Calculations on Ni at the Σ3 (111)[1-10] symmetric tilt grain boundary in fcc Rh (substituting for Rh on the boundary plane, one solute atom per 0.75 nm²) with r2SCAN (remark: this method missed its lab check) yield a segregation energy from a substitutional site in bulk Rh (negative if bound) of -0.04 eV. Calculations on Hf at the Rh/TiN coincidence phase boundary with (111) planes facing each other and Ti-terminated TiN (one impurity atom per 1.00 nm², near-coincidence match of 16:13 surface cells, in-plane rotation 13.9°, misfit accommodated by straining TiN -0.4% and -0.4%) with RPBE (remark: not checked against measurements; an idealized interface, with no sites tried inside the TiN) yield a segregation energy from a substitutional site in bulk Rh (negative if bound) (most stable site) of 0.02 eV.